amorphous SiO₂ with 4.1 OH per 100 Å² of surface, reaction [CH3O3S]* + Ru(tmm)(CO)3 → [CH3O3S]Ru(tmm)(CO)2* + CO (Ru(tmm)(CO)3 = tricarbonyl(trimethylenemethane)ruthenium) at a full inhibitor layer of methanesulfonic acid (bound by MeSO3H + OH* → CH3SO3* + H2O; 3.4 per nm²), 1.45 nm² cell, gas at 10 Pa
functional: transition-state theory on HSE06-D3(BJ)//r²SCAN+rVV10
remark: not checked against measurements; from a constrained structure, not a true saddle; one patch of a glass that a learned potential made; the slab has a lower form; with estimated vibrations
Arrhenius activation energy of the reaction from the adsorbed state at 250 °C: 2.41 eV
log10 k_fwd (k_fwd in s⁻¹, adsorbed reactant) at 250 °C: -11.3
log10 of the reverse rate constant in s⁻¹ at 250 °C: 8.0
log10 γ (γ = reaction probability per collision) at 250 °C: -23.3